At the DFT (r2SCAN) level, Sc6RuP2 (space group P-62m) shows a Ru-site Vzz of 9.03 ×10²¹ V/m², an EFG asymmetry (Ru) of 0.00, an abs(CQ) for Ru of 100 MHz, a frequency of the uppermost Ru NQR line of 30.1 MHz, a P-site Vzz of 0.25 ×10²¹ V/m² and an EFG asymmetry (P) of 0.00.
According to DFT (r2SCAN), ZrIr3B2 (space group P6/mmm) has an electronic DOS at the Fermi energy of 0.35 per eV per atom.